Simulation summary

Calculations on an ultrathin sheet of W₃Se₅S (+0.5% biaxial strain in its plane) with revPBE (remark: doubtful) yield an ionization potential of 5.01 eV.
With PBEsol, we obtain for an ultrathin sheet of ZrSeTe (-1.6% uniaxial strain in its plane, at right angles to a shortest lattice vector) (remark: doubtful) a work function φ of 4.98 eV.
With PBEsol, we obtain for AgNbS₃ (space group R3c) a D_calc of 5.025 g/cm³, a mean NN distance of 2.364 Å, an a of 6.339 Å, a cell length c of 16.92 Å and a mean bond length between the Ag site and its 6 nearest neighbours of 2.620 Å.
Calculations on Ca₃AsI₃ perovskite with PBEsol yield an effective mass of electrons of 0.33 m_e.
Calculations on ZrSi3C2Ge2 (space group Pmm2) with PET-MAD-S 1.6 (machine-learned potential) (remark: without LO-TO splitting) yield a highest Γ-point phonon frequency of 832 cm-1.
With PET-OMAD-S (machine-learned potential), we obtain for SbBN2 (space group R3m) (-1.6% biaxial strain in the (0001) plane) an average volume per atom of 10.3 Å^3/atom.
Calculations on Co₃Cu₄ (space group R3̄m) (+1% biaxial strain in the (0001) plane) with MEAM (force field) yield an average volume per atom of 11.7 Å^3/atom.
With PBE, we obtain for ordered NiSi₀.₂₅Ge₀.₇₅ (space group Pm) a shortest Ge–X distance (X in the first shell) of 2.347 Å and a maximum first-shell bond length around germanium of 2.845 Å.